Calculated properties

* Hf3BC2 [No. 139], at 16 GPa: rev-vdW-DF2 mean density of states in a window of roughly ±0.2 eV centred on E_F 0.258 states/eV per atom